Computed values

With HSE06, we obtain for Mg2CdO3 (P4_2/mmc) a computed E_g^dir of 2.902 eV.
Calculations on B1 magnesium selenide (ε_[111] = -3%, uniaxial) with HSE06 yield a computed E_g^dir of 3.385 eV. In the lab, unstrained MgSe (zincblende, F-43m) shows a band gap of 4.0 eV.